Calculated properties

LDA gives 2H-NbSe2 (P63/mmc) a formation energy of -0.92 eV/atom.

GGA-PBEsol gives a Ta dopant on a W site in hexagonal CW (P-6m2, no. 187) (1 in 18) a cell length a of 2.904 Å, a unit cell dimension c of 2.832 Å, an average of the 6 shortest interatomic distances from the doping site of 2.223 Å and a ΔV_atom/V_atom of 0.521 %.

LDA gives the (001) surface of PdPtTe4 (P2_1/c, no. 14) (13.3 Å film) a work function of 4.83 eV.

GGA-PBE gives the (11-20) surface of AuSbTe2 (R3m) (4.1 Å film) an average nearest-neighbour interatomic distance of 2.702 Å, a distance between the top and bottom atomic planes of the slab of 2.513 Å and a shortest interatomic distance of 2.656 Å.

r²SCAN gives Al2GaInSe6 (R3, no. 146) an electron effective mass of 0.08 mₑ.

GGA-PBE gives an ultrathin sheet of PtS2SeTeTi (remark: doubtful) a work function of 4.61 eV.

PET-OMat-S (machine-learned potential) predicts that Au4CuInNi6 (Pmm2, no. 25) has a highest Gamma-point phonon wavenumber of the calculated cell of 270.0 cm-1.

GGA-PBEsol gives a S dopant on an I site in I2N2NaSc (P4/mbm, no. 127) (25% S) a cell length a of 7.781 Å, a unit cell dimension c of 5.290 Å, an average of the 4 shortest interatomic distances from the doping site of 2.616 Å and a ΔV_atom/V_atom of -5.946 %.

GGA-PBEsol predicts that a W dopant on a Ta site in MoTa (Cmmm, no. 65) (1 in 16) has a cell length a of 3.197 Å, a cell parameter along the b axis of 4.593 Å, a unit cell dimension c of 4.441 Å, an average of the 8 shortest interatomic distances from the doping site of 2.747 Å and a ΔV_atom/V_atom of -0.337 %.

GGA-PBE predicts that the (11-20) surface of As2BIn (P3m1, no. 156) (5.6 Å film) has a DOS near EF (about ±0.2 eV) of 0.336 states/eV per atom.

GGA-PBE gives a Sn dopant on an Al site (site 5 of 5) in Al10MoW (P312, no. 149) (1 in 30) a substitution energy E_sub of 1.13 eV.

GGA-PBE gives antifluorite K2S a cell length a of 7.461 Å. Experimentally, it has a = 7.39 Å (fluorite, X-ray diffraction).

r²SCAN+rVV10 predicts that GeSSeSn (Pm, no. 6) has a cell length a of 4.525 Å, a cell parameter along the b axis of 3.869 Å and a unit cell dimension c of 11.08 Å.

GGA-PBEsol gives the (10-10) surface of α-Li3N (15.6 Å film) an average nearest-neighbour interatomic distance of 2.005 Å, a distance between the top and bottom atomic planes of the slab of 14.62 Å and a shortest interatomic distance of 1.925 Å.

r²SCAN gives AlVC2 (R3m) a hole effective mass (harmonic mean over directions) of 3.556 mₑ.

LDA predicts that Nb substituting for Zr in HfZr2AlC4 (Pmmm) (25% Nb) has a DOS near EF (about ±0.4 eV) of 0.292 states/eV per atom.